First-principles data

Crystal & Symmetry & System & Theory & Remark & Result \\
\hline
cubic NiAl & Pm-3m, #221 & Mg randomly substituted for Al, mean over directions with stationary atoms, defect-to-lattice-site ratio 25.0:100, or 50% of the aluminum positions & LDA + Kubo-Greenwood on PBEsol geometries & - & residual resistivity ρ0 9.3 μΩ cm; concentration-normalised residual resistivity of the defects 0.37 μΩ cm per % of sites \\
amorphous W48B12N40 & - & melt-quenched, atoms at rest & PBEsol + Kubo-Greenwood & the same calculation in r2SCAN missed its lab check on glasses; some light atoms bonded to each other; not fully relaxed; a learned potential made the glass & residual resistivity ρ0 256 μΩ cm \\
cubic Cu & Fm-3m, #225 & Ni randomly substituted for Cu, concentration of 5.8 per 100 host sites, no thermal vibrations, isotropic average & r2SCAN + Kubo-Greenwood on PBEsol geometries & - & residual resistivity ρ0 4.2 μΩ cm; concentration-normalised residual resistivity of the defects 0.73 μΩ cm per % of sites \\
a-Ni30Al45N25 & - & melt-quenched, static structure & r2SCAN + Kubo-Greenwood on PBEsol geometries & this method missed its lab check on glasses; the true value may be far higher, owing to localization; its elements have begun to separate, so it may depend on the cell's size; not fully relaxed; a learned potential made the glass & residual resistivity ρ0 357 μΩ cm \\
Co2Si & Pnma & randomly placed Si atoms on Co sites, 6.2 per 100 lattice sites, or 9% of the Co sites, begun with parallel moments, atoms at rest, averaged over directions, two spin channels in parallel & LDA + Kubo-Greenwood on PBEsol geometries & may be somewhat high, as the method gives the perfect crystal a resistivity too; spin mixing could raise it; the host has few or slow carriers, so it may be off severalfold; any ferromagnetism of this host is weak, and may not be real & residual resistivity ρ0 171 μΩ cm; concentration-normalised residual resistivity of the defects 27 μΩ cm per % of sites \\
cubic Mo & Im-3m, #229 & Ge randomly substituted for Mo, concentration of 6.0 per 100 host sites, no thermal vibrations, isotropic average & r2SCAN + Kubo-Greenwood on PBEsol geometries & - & residual resistivity ρ0 45.8 μΩ cm; concentration-normalised residual resistivity of the defects 7.6 μΩ cm per % of sites \\
tetragonal CuAl2 & I4/mcm, #140 & Sb randomly substituted for Al, mean over directions with stationary atoms, defect-to-lattice-site ratio 11.9:100, or 18% of the aluminum positions & LDA + Kubo-Greenwood on PBEsol geometries & not fully relaxed & residual resistivity ρ0 25.3 μΩ cm; concentration-normalised residual resistivity of the defects 2.1 μΩ cm per % of sites \\
cubic W & Im-3m, #229 & Ta randomly substituted for W, concentration of 25.0 per 100 host sites, no thermal vibrations, isotropic average & r2SCAN + Kubo-Greenwood on PBEsol geometries & the extrapolation to zero broadening is over 20% unsure; spin-orbit coupling, which is left out, would probably raise it & residual resistivity ρ0 6.4 μΩ cm; concentration-normalised residual resistivity of the defects 0.26 μΩ cm per % of sites \\
cubic Rh & Fm-3m, #225 & Ti randomly substituted for Rh, concentration of 12.0 per 100 host sites, no thermal vibrations, isotropic average & LDA + Kubo-Greenwood on PBEsol geometries & - & residual resistivity ρ0 34.6 μΩ cm; concentration-normalised residual resistivity of the defects 2.9 μΩ cm per % of sites \\
a-Ru35Ti65 & - & melt-quenched, static structure & LDA + Kubo-Greenwood on PBEsol geometries & the same calculation in r2SCAN missed its lab check on glasses; one sample is partly crystalline; a learned potential made the glass & residual resistivity ρ0 139 μΩ cm \\
RuAl & Pm-3m & randomly placed Rh atoms on Ru sites, 6.1 per 100 lattice sites, or 12% of the Ru sites, atoms at rest, averaged over directions & LDA + Kubo-Greenwood on PBEsol geometries & - & residual resistivity ρ0 4.2 μΩ cm; concentration-normalised residual resistivity of the defects 0.68 μΩ cm per % of sites \\
cubic Ta & Im-3m, #229 & Ag randomly substituted for Ta, concentration of 12.0 per 100 host sites, no thermal vibrations, isotropic average & r2SCAN + Kubo-Greenwood on PBEsol geometries & - & residual resistivity ρ0 60.4 μΩ cm; concentration-normalised residual resistivity of the defects 5.0 μΩ cm per % of sites \\
amorphous W36Si54C10 & - & melt-quenched, atoms at rest & PBEsol + Kubo-Greenwood & the same calculation in r2SCAN missed its lab check on glasses; glasses richer in Si come out far too low; a learned potential made the glass & residual resistivity ρ0 241 μΩ cm \\
a-Ru60Al15C25 & - & melt-quenched, static structure & PBEsol + Kubo-Greenwood & the same calculation in r2SCAN missed its lab check on glasses; some light atoms bonded to each other; not fully relaxed; a learned potential made the glass & residual resistivity ρ0 167 μΩ cm \\
a-Ti72Si18C10 & - & melt-quenched, static structure & r2SCAN + Kubo-Greenwood on PBEsol geometries & this method missed its lab check on glasses; a learned potential made the glass & residual resistivity ρ0 204 μΩ cm \\
hexagonal Ru & P6_3/mmc, #194 & Re randomly substituted for Ru, concentration of 25.0 per 100 host sites, no thermal vibrations, isotropic average & PBEsol + Kubo-Greenwood & - & residual resistivity ρ0 12.8 μΩ cm; concentration-normalised residual resistivity of the defects 0.51 μΩ cm per % of sites \\
a-W54N36O10 & - & melt-quenched, static structure & PBEsol + Kubo-Greenwood & the same calculation in r2SCAN missed its lab check on glasses; a learned potential made the glass & residual resistivity ρ0 263 μΩ cm \\
Al & Fm-3m & randomly placed Zr atoms on Al sites, 5.8 per 100 lattice sites, atoms at rest, averaged over directions & PBEsol + Kubo-Greenwood & - & residual resistivity ρ0 33.9 μΩ cm; concentration-normalised residual resistivity of the defects 5.9 μΩ cm per % of sites \\
orthorhombic LuSi & Cmcm, #63 & Lu randomly substituted for Si, mean over directions with stationary atoms, defect-to-lattice-site ratio 6.2:100, or 12% of the silicon positions & PBEsol + Kubo-Greenwood & many defects may have changed form on relaxing; a cell changed shape, which a film might not allow & residual resistivity ρ0 159 μΩ cm; concentration-normalised residual resistivity of the defects 25 μΩ cm per % of sites \\
orthorhombic TiSi2 & Fddd, #70 & Ir randomly substituted for Ti, mean over directions with stationary atoms, defect-to-lattice-site ratio 2.9:100, or 9% of the titanium positions & r2SCAN + Kubo-Greenwood on PBEsol geometries & - & residual resistivity ρ0 111 μΩ cm; concentration-normalised residual resistivity of the defects 39 μΩ cm per % of sites \\
a-Ru36Al24N40 & - & melt-quenched, static structure & LDA + Kubo-Greenwood on PBEsol geometries & the same calculation in r2SCAN missed its lab check on glasses; the true value may be far higher, owing to localization; some light atoms bonded to each other; its elements have begun to separate, so it may depend on the cell's size; a learned potential made the glass & residual resistivity ρ0 341 μΩ cm \\
cubic Ni3Al & Pm-3m, #221 & randomly distributed Al vacancies, Mott two-current model, 2.9 in every 100 lattice sites, equivalent to 12% of Al sites, spins initialized ferromagnetically, lattice vibrations neglected, direction-averaged & PBEsol + Kubo-Greenwood & the extrapolation to zero broadening is over 20% unsure; may be somewhat high, as the method gives the perfect crystal a resistivity too; spin mixing could raise it; spin-orbit coupling, which is left out, would probably raise it; any ferromagnetism of this host is weak, and may not be real & residual resistivity ρ0 20.0 μΩ cm; concentration-normalised residual resistivity of the defects 6.9 μΩ cm per % of sites \\
orthorhombic NiSi & Pnma, #62 & Cu randomly substituted for Ni, mean over directions with stationary atoms, defect-to-lattice-site ratio 6.2:100, or 12% of the nickel positions & r2SCAN + Kubo-Greenwood on PBEsol geometries & the extrapolation to zero broadening is over 20% unsure & residual resistivity ρ0 8.7 μΩ cm; concentration-normalised residual resistivity of the defects 1.4 μΩ cm per % of sites \\
cubic Al3Sc & Pm-3m, #221 & Nb randomly substituted for Sc, mean over directions with stationary atoms, defect-to-lattice-site ratio 12.0:100, or 48% of the scandium positions & r2SCAN + Kubo-Greenwood on PBEsol geometries & - & residual resistivity ρ0 48.4 μΩ cm; concentration-normalised residual resistivity of the defects 4.0 μΩ cm per % of sites \\